Relaxed structures from a DFT study of P on C's site at the Si core of the 90° Shockley partial in SiC (F-43m)

They can include metastable forms and reference structures, such as a clean host or a free molecule. Learned potentials proposed many of the starting structures, and made any amorphous part.

The defect in the dipole's cell (C287PSi288, charge +2, net moment 1 μB), relaxed in r2SCAN:
576
Lattice="15.0888 -15.1411 0.0158 16.9147 15.1411 -0.0209 0 0 12.3218" pbc="T T T"
C 12.054 -10.415 0.01
Si 13.834 -9.777 0.009
C 8.45 -7.899 0.026
C 13.824 -7.882 0.007
Si 15.609 -7.252 0.006
Si 10.246 -7.249 0.007
C 15.647 -5.362 0.006
C 20.928 -5.382 0.006
Si 22.7 -4.786 0.022
Si 6.592 -4.711 0.02
Si 12.1 -4.718 0.007
Si 17.436 -4.733 0.004
C 22.753 -2.902 0.023
C 27.84 -2.918 0.007
C 6.515 -2.807 0.044
C 12.215 -2.823 0.017
C 17.543 -2.845 0.002
Si 2.825 -2.196 0.029
Si 14.052 -2.197 0.011
C 2.596 -0.306 0.031
C 14.294 -0.312 0.013
Si 0.789 0.328 0.004
Si 16.1 0.325 -0.004
Si 6.043 0.395 0.021
C 16.28 2.212 0
C 27.267 2.155 0.005
Si 18.083 2.841 -0.004
Si 29.04 2.829 -0.007
Si 12.829 2.903 0
C 18.153 4.732 0.001
C 23.55 4.676 0.03
C 12.866 4.765 0.006
Si 19.949 5.349 0.005
Si 25.355 5.315 0.008
Si 14.63 5.379 0.003
C 9.339 7.244 -0.003
C 14.633 7.254 0.006
C 19.964 7.25 0.002
Si 11.104 7.855 0.019
Si 16.396 7.885 0
Si 21.752 7.875 0.008
C 11.079 9.715 0.047
C 16.356 9.772 -0.004
C 21.726 9.785 -0.003
Si 12.823 10.355 0.005
Si 18.115 10.403 -0.006
C 18.004 12.295 -0.009
Si 14.462 12.907 -0.018
Si 10.922 0.505 0.132
Si 23.545 2.749 0.066
Si 24.521 -2.325 0.169
C 25.056 -0.502 0.605
Si 8.806 0.519 1.153
C 26.588 -0.495 1.316
C 13.05 -12.935 1.546
Si 14.808 -12.291 1.549
C 14.737 -10.404 1.548
C 20.032 -10.364 1.533
Si 16.502 -9.765 1.547
C 11.133 -7.888 1.549
C 16.491 -7.882 1.545
C 21.776 -7.882 1.539
Si 12.933 -7.256 1.549
Si 18.262 -7.248 1.544
C 18.294 -5.369 1.544
C 7.551 -5.303 1.547
Si 20.069 -4.753 1.546
Si 9.368 -4.666 1.512
Si 14.779 -4.73 1.548
C 20.152 -2.87 1.54
C 9.403 -2.727 1.456
Si 11.343 -2.154 1.533
Si 16.707 -2.204 1.542
C 22.173 -0.384 1.489
C 16.94 -0.318 1.528
Si 18.767 0.31 1.499
Si 30.163 0.313 1.511
C 3.261 2.235 1.531
C 13.645 2.222 1.543
C 18.962 2.199 1.529
C 8.451 2.324 1.462
Si 20.797 2.801 1.534
Si 4.98 2.917 1.508
Si 15.429 2.852 1.541
Si 10.205 2.957 1.523
C 15.494 4.737 1.543
C 20.847 4.707 1.543
C 26.246 4.659 1.541
C 10.219 4.798 1.539
Si 6.698 5.408 1.508
Si 11.991 5.385 1.545
Si 17.275 5.367 1.541
C 22.667 7.249 1.549
C 17.288 7.258 1.541
Si 13.746 7.874 1.547
Si 19.067 7.886 1.54
C 13.71 9.749 1.548
C 19.036 9.786 1.535
Si 15.455 10.394 1.536
Si 20.811 10.424 1.536
C 15.359 12.279 1.525
Si 17.089 12.93 1.527
C 16.88 14.822 1.519
Si 11.131 -9.808 1.552
Si 23.546 -7.29 1.55
Si 7.546 -7.244 1.56
C 12.97 -5.353 1.55
C 23.541 -5.446 1.559
Si 25.29 -4.838 1.625
C 3.814 -2.812 1.556
C 14.889 -2.837 1.553
Si 21.926 -2.273 1.553
Si 26.96 -2.331 1.554
Si 5.6 -2.157 1.592
C 5.331 -0.262 1.602
C 11.733 -0.295 1.597
Si 13.499 0.336 1.565
Si 3.453 0.355 1.555
Si 26.268 2.72 1.553
Si 22.654 5.321 1.568
C 11.987 7.244 1.557
C 25.26 -2.996 1.714
C 24.385 2.104 1.656
Si 23.92 0.228 1.869
C 9.033 -0.266 2.914
Si 8.583 -2.116 3.028
C 29.272 -0.337 3.01
Si 21.344 0.266 3.018
Si 27.396 0.262 2.962
Si 7.591 2.956 3.01
C 7.581 4.8 3.046
C 15.715 -12.923 3.087
Si 17.459 -12.276 3.089
C 12.051 -10.423 3.088
C 17.394 -10.398 3.086
Si 13.833 -9.781 3.087
Si 19.147 -9.753 3.081
C 8.444 -7.888 3.096
C 13.825 -7.887 3.086
C 19.132 -7.886 3.083
Si 15.609 -7.255 3.085
Si 20.895 -7.271 3.081
Si 10.238 -7.236 3.084
C 15.649 -5.366 3.085
C 20.904 -5.416 3.085
C 10.257 -5.301 3.072
Si 22.67 -4.845 3.092
Si 6.649 -4.655 3.092
Si 12.086 -4.707 3.088
Si 17.436 -4.735 3.083
C 22.676 -3.021 3.089
C 27.841 -2.905 3.102
C 12.167 -2.805 3.097
C 17.542 -2.848 3.081
C 6.643 -2.681 3.089
Si 2.853 -2.198 3.086
Si 14.034 -2.192 3.091
Si 19.332 -2.224 3.077
C 2.625 -0.305 3.084
C 14.295 -0.308 3.11
C 19.55 -0.336 3.056
Si 0.811 0.329 3.069
Si 16.111 0.325 3.084
Si 10.861 0.368 3.099
C 11.011 2.245 3.063
C 16.286 2.212 3.078
C 21.66 2.155 3.096
C 27.243 2.16 3.064
C 5.835 2.344 3.064
Si 18.09 2.84 3.073
Si 29.029 2.818 3.059
Si 12.796 2.862 3.077
C 12.845 4.738 3.084
C 18.159 4.734 3.078
C 23.547 4.678 3.128
Si 25.353 5.319 3.086
Si 9.345 5.406 3.074
Si 14.62 5.365 3.082
Si 19.956 5.354 3.082
C 14.627 7.245 3.085
C 9.337 7.253 3.083
C 19.976 7.263 3.079
Si 11.107 7.849 3.102
Si 16.394 7.882 3.08
Si 21.769 7.896 3.084
C 11.088 9.699 3.129
C 16.356 9.77 3.076
C 21.759 9.827 3.074
Si 12.822 10.358 3.094
Si 18.116 10.405 3.072
C 18.017 12.297 3.063
Si 14.453 12.916 3.055
Si 5.96 0.514 3.166
Si 23.534 2.751 3.185
Si 24.356 -2.349 3.267
C 23.844 -0.516 3.731
Si 8.163 0.53 4.329
C 22.306 -0.504 4.404
C 26.732 -0.382 4.547
C 13.037 -12.938 4.62
Si 14.803 -12.296 4.625
C 14.734 -10.408 4.627
C 20.032 -10.361 4.627
Si 11.15 -9.786 4.628
Si 16.5 -9.769 4.626
C 11.142 -7.875 4.621
C 16.489 -7.885 4.626
C 21.778 -7.879 4.622
Si 12.938 -7.251 4.624
Si 18.259 -7.252 4.623
Si 23.547 -7.279 4.638
Si 7.545 -7.246 4.634
C 12.976 -5.353 4.62
C 18.289 -5.376 4.625
C 23.543 -5.428 4.645
C 7.55 -5.307 4.632
Si 20.063 -4.766 4.623
Si 9.366 -4.671 4.623
Si 14.782 -4.73 4.623
C 20.138 -2.894 4.621
C 3.804 -2.825 4.618
C 14.896 -2.841 4.62
C 9.399 -2.732 4.622
Si 21.909 -2.33 4.612
Si 26.955 -2.274 4.632
Si 5.58 -2.163 4.594
Si 11.305 -2.156 4.649
Si 16.709 -2.204 4.619
C 16.942 -0.319 4.619
Si 13.448 0.346 4.644
Si 18.747 0.314 4.602
Si 30.143 0.311 4.567
Si 3.416 0.355 4.63
C 3.259 2.237 4.617
C 13.637 2.224 4.621
C 18.951 2.204 4.616
C 8.439 2.326 4.562
Si 15.429 2.85 4.617
Si 20.778 2.816 4.62
Si 26.339 2.8 4.635
Si 4.981 2.922 4.624
Si 10.207 2.918 4.603
C 15.493 4.736 4.621
C 20.84 4.718 4.627
C 26.282 4.704 4.619
C 10.215 4.773 4.611
Si 22.647 5.332 4.648
Si 6.7 5.409 4.596
Si 11.987 5.377 4.627
Si 17.276 5.364 4.619
C 11.985 7.237 4.639
C 17.288 7.256 4.619
C 22.664 7.255 4.629
Si 13.746 7.868 4.627
Si 19.067 7.883 4.619
C 13.712 9.741 4.627
C 19.034 9.782 4.612
Si 15.455 10.395 4.614
Si 20.809 10.417 4.61
C 15.359 12.285 4.599
Si 17.091 12.932 4.595
C 16.882 14.825 4.579
Si 25.299 -4.826 4.684
C 25.275 -2.976 4.74
C 5.21 -0.282 4.662
C 11.569 -0.268 4.69
C 24.558 2.138 4.74
Si 24.987 0.255 4.953
C 7.814 -0.282 6.003
Si 21.516 0.256 6.047
C 10.277 -5.33 6.148
C 6.518 -2.809 6.127
C 12.219 -2.823 6.148
Si 2.834 -2.197 6.148
Si 8.327 -2.138 6.096
C 19.636 -0.339 6.102
C 29.358 -0.34 6.124
Si 16.103 0.326 6.15
Si 27.563 0.261 6.08
C 21.691 2.154 6.137
C 5.877 2.272 6.145
Si 7.59 2.954 6.116
C 7.58 4.798 6.131
C 18.009 12.298 6.136
Si 14.463 12.908 6.141
C 15.707 -12.923 6.165
Si 17.451 -12.273 6.169
C 12.054 -10.415 6.17
C 17.394 -10.392 6.165
Si 13.835 -9.777 6.169
Si 19.146 -9.738 6.163
C 8.45 -7.899 6.168
C 13.824 -7.882 6.167
C 19.138 -7.869 6.163
Si 15.609 -7.252 6.166
Si 20.906 -7.251 6.163
Si 10.246 -7.25 6.161
C 15.647 -5.362 6.166
C 20.928 -5.381 6.167
Si 22.7 -4.785 6.184
Si 6.594 -4.714 6.162
Si 12.101 -4.719 6.159
Si 17.436 -4.733 6.164
C 22.753 -2.902 6.185
C 27.841 -2.917 6.168
C 17.543 -2.845 6.161
Si 14.055 -2.196 6.157
Si 19.342 -2.221 6.153
C 2.62 -0.305 6.174
C 14.3 -0.312 6.16
Si 0.799 0.33 6.152
Si 6.047 0.397 6.18
C 16.281 2.213 6.158
C 27.268 2.155 6.165
C 11.075 2.352 6.155
Si 23.545 2.749 6.225
Si 18.084 2.842 6.155
Si 29.04 2.829 6.153
Si 12.834 2.906 6.162
C 18.154 4.733 6.161
C 23.55 4.676 6.188
C 12.868 4.767 6.167
Si 19.95 5.349 6.165
Si 25.354 5.315 6.161
Si 9.347 5.397 6.151
Si 14.632 5.38 6.164
C 9.34 7.245 6.159
C 14.634 7.256 6.166
C 19.965 7.251 6.163
Si 11.104 7.856 6.181
Si 16.398 7.886 6.16
Si 21.753 7.875 6.165
C 11.08 9.716 6.208
C 16.358 9.774 6.156
C 21.727 9.785 6.155
Si 12.824 10.356 6.166
Si 18.117 10.405 6.151
Si 24.521 -2.325 6.331
Si 10.935 0.511 6.29
C 25.056 -0.502 6.766
Si 8.831 0.526 7.338
Si 5.468 -2.085 7.54
C 26.589 -0.494 7.476
C 9.473 -2.733 7.587
C 22.172 -0.384 7.65
C 8.455 2.325 7.632
C 13.051 -12.935 7.705
Si 14.808 -12.291 7.708
C 14.737 -10.404 7.708
C 20.03 -10.365 7.693
Si 11.131 -9.809 7.712
Si 16.502 -9.765 7.707
C 11.132 -7.888 7.707
C 16.491 -7.881 7.706
C 21.775 -7.88 7.7
Si 7.554 -7.275 7.705
Si 12.932 -7.255 7.708
Si 23.546 -7.29 7.712
Si 18.262 -7.248 7.705
C 12.97 -5.351 7.708
C 18.293 -5.368 7.705
C 23.541 -5.445 7.72
C 7.564 -5.339 7.686
Si 20.068 -4.752 7.707
Si 9.388 -4.677 7.67
Si 14.779 -4.728 7.707
C 20.151 -2.87 7.701
C 3.77 -2.821 7.693
C 14.887 -2.835 7.707
Si 21.925 -2.273 7.715
Si 26.961 -2.33 7.715
Si 16.706 -2.203 7.7
Si 11.397 -2.149 7.669
C 11.77 -0.289 7.745
C 16.94 -0.317 7.686
C 5.287 -0.224 7.743
Si 13.521 0.338 7.716
Si 18.767 0.31 7.659
Si 30.167 0.314 7.668
Si 3.446 0.368 7.716
C 3.251 2.242 7.691
C 13.654 2.225 7.702
C 18.962 2.198 7.689
Si 26.268 2.72 7.712
Si 20.797 2.798 7.693
Si 4.975 2.913 7.681
Si 15.434 2.854 7.701
Si 10.211 2.961 7.69
C 15.497 4.739 7.703
C 20.846 4.704 7.703
C 26.245 4.66 7.698
C 10.221 4.801 7.701
Si 22.654 5.313 7.727
Si 6.695 5.41 7.672
Si 11.994 5.388 7.707
Si 17.276 5.366 7.701
C 11.988 7.246 7.718
C 22.667 7.24 7.708
C 17.287 7.258 7.701
Si 13.747 7.875 7.708
Si 19.065 7.882 7.7
C 13.711 9.75 7.709
C 19.034 9.783 7.696
Si 15.457 10.395 7.697
Si 20.807 10.413 7.687
C 15.364 12.281 7.683
Si 17.095 12.932 7.681
C 16.889 14.823 7.672
Si 25.29 -4.837 7.786
C 24.385 2.103 7.816
C 25.261 -2.996 7.876
Si 23.92 0.228 8.03
C 9.161 -0.222 9.066
Si 27.398 0.263 9.122
C 15.709 -12.923 9.248
C 12.05 -10.422 9.249
C 17.392 -10.395 9.247
Si 13.832 -9.781 9.248
Si 19.145 -9.753 9.242
C 13.824 -7.885 9.247
C 19.131 -7.886 9.244
Si 15.608 -7.253 9.246
Si 20.895 -7.27 9.242
Si 10.241 -7.242 9.245
C 15.647 -5.364 9.246
C 20.903 -5.416 9.246
C 10.264 -5.306 9.234
Si 12.094 -4.705 9.248
Si 17.435 -4.734 9.245
C 17.539 -2.847 9.242
Si 2.838 -2.186 9.248
Si 19.33 -2.224 9.239
Si 8.889 -2.03 9.182
C 2.614 -0.297 9.245
C 19.547 -0.336 9.218
C 29.277 -0.336 9.169
Si 0.807 0.329 9.229
Si 16.115 0.326 9.246
Si 21.342 0.265 9.18
C 16.288 2.212 9.239
C 27.243 2.161 9.224
C 5.821 2.34 9.228
C 11.033 2.257 9.224
Si 18.09 2.838 9.234
Si 29.029 2.818 9.22
Si 12.807 2.87 9.239
Si 7.576 2.954 9.179
C 12.851 4.743 9.245
C 18.157 4.731 9.239
C 7.578 4.802 9.205
Si 19.952 5.344 9.243
Si 25.354 5.312 9.247
Si 9.342 5.405 9.236
Si 14.623 5.368 9.243
C 14.628 7.247 9.246
C 19.966 7.25 9.241
C 9.337 7.253 9.244
Si 16.394 7.882 9.241
Si 21.754 7.864 9.246
C 16.356 9.77 9.237
C 21.74 9.793 9.236
Si 18.115 10.404 9.234
C 18.013 12.296 9.224
Si 14.457 12.916 9.215
Si 17.451 -12.272 9.252
C 8.445 -7.897 9.257
Si 6.654 -4.867 9.255
Si 22.669 -4.845 9.253
C 22.676 -3.02 9.25
C 27.844 -2.904 9.262
C 12.182 -2.801 9.258
P 6.7 -2.623 9.261
Si 14.045 -2.188 9.252
C 14.303 -0.305 9.272
Si 10.921 0.385 9.259
C 21.659 2.153 9.257
Si 23.533 2.748 9.346
C 23.546 4.674 9.289
Si 11.106 7.85 9.263
C 11.089 9.699 9.29
Si 12.823 10.358 9.255
Si 24.356 -2.349 9.428
Si 5.997 0.488 9.37
C 23.844 -0.516 9.892
Si 8.111 0.511 10.41
C 22.306 -0.504 10.566
C 26.733 -0.382 10.708
Si 30.143 0.31 10.73
C 8.436 2.317 10.71
C 16.881 14.825 10.743
C 13.035 -12.938 10.782
Si 14.801 -12.296 10.787
C 14.733 -10.407 10.789
C 20.028 -10.362 10.79
Si 11.15 -9.786 10.791
Si 16.499 -9.768 10.788
C 11.141 -7.875 10.786
C 16.488 -7.884 10.787
C 21.777 -7.879 10.782
Si 7.553 -7.276 10.813
Si 18.258 -7.252 10.784
Si 23.546 -7.28 10.799
Si 12.938 -7.249 10.787
C 12.975 -5.35 10.785
C 18.288 -5.375 10.786
C 23.543 -5.429 10.806
C 7.564 -5.343 10.817
Si 20.062 -4.766 10.785
Si 25.299 -4.826 10.845
Si 9.384 -4.677 10.788
Si 14.782 -4.729 10.787
C 20.137 -2.894 10.782
C 3.752 -2.837 10.803
C 14.892 -2.839 10.788
C 9.462 -2.731 10.809
Si 21.908 -2.33 10.772
Si 26.956 -2.274 10.792
Si 11.351 -2.15 10.833
Si 16.707 -2.204 10.784
C 16.94 -0.318 10.784
Si 13.458 0.347 10.813
Si 18.746 0.314 10.765
Si 3.383 0.362 10.81
C 3.244 2.243 10.781
C 13.643 2.226 10.784
C 18.95 2.203 10.779
Si 20.777 2.813 10.783
Si 26.339 2.8 10.798
Si 4.972 2.917 10.777
Si 10.198 2.909 10.759
Si 15.431 2.85 10.779
C 15.494 4.736 10.783
C 20.838 4.714 10.788
C 26.281 4.705 10.783
C 10.214 4.769 10.771
Si 22.647 5.325 10.811
Si 6.697 5.407 10.755
Si 11.986 5.375 10.787
Si 17.275 5.363 10.781
C 11.985 7.236 10.799
C 22.664 7.246 10.793
C 17.286 7.254 10.781
Si 13.746 7.868 10.788
Si 19.063 7.878 10.782
C 13.712 9.741 10.788
C 19.03 9.776 10.774
Si 15.455 10.395 10.776
Si 20.801 10.406 10.783
C 15.361 12.285 10.762
Si 17.093 12.932 10.762
C 25.276 -2.976 10.9
C 11.599 -0.264 10.86
C 5.128 -0.24 10.868
C 24.558 2.138 10.902
Si 5.431 -2.078 10.98
Si 24.987 0.255 11.114
C 7.813 -0.282 12.122
Si 21.516 0.256 12.209
Si 27.563 0.261 12.242
C 15.704 -12.923 12.331
Si 17.447 -12.272 12.332
C 17.392 -10.392 12.33
Si 19.145 -9.738 12.323
C 19.137 -7.869 12.325
Si 20.906 -7.252 12.323
C 10.276 -5.329 12.318
Si 19.342 -2.221 12.315
Si 8.323 -2.131 12.265
C 19.636 -0.339 12.264
C 29.358 -0.34 12.286
C 21.691 2.154 12.299
C 5.875 2.272 12.306
C 11.071 2.346 12.315
Si 7.59 2.948 12.26
C 7.579 4.795 12.289
Si 9.346 5.395 12.309
